Calculated properties

1,3-CHD on Ru(0001) with 5.9 preadsorbed CH3 per nm², 1.02 nm² cell, chd: 1,3-cyclohexadiene by rev-vdW-DF2 → net Bader charge on the adsorbate -0.36 e, work function change on adsorption 0.08 eV, highest harmonic wavenumber of the adsorbate 3135 cm-1
HCOOH(ads) on Ir(111) with an initial EtCp coverage of 1.9 per nm², periodic surface cell of 1.61 square nanometres by rev-vdW-DF2 → net Bader charge on the adsorbate -0.09 e, work function change on adsorption 0.02 eV, highest harmonic wavenumber of the adsorbate 3005 cm-1